First-principles data

Formula & Symmetry & Method & ε$_{1}$ at 633 nm & Imaginary part of the dielectric constant at a wavelength of 633 nm \\
\hline
Sr$_{2}$Pd$_{7}$ZnP$_{3}$ & I-4m2 & r2SCAN & 0.93 & 15 \\
DyCo6Ge6 & P6/mmm, no. 191 & r2SCAN & 6.8 & 16 \\
Ni$_{8}$As$_{2}$P & Immm & r2SCAN & -4.8 & 19 \\
Ag8Zn4Ga & C2/m & r2SCAN & -17 & 12 \\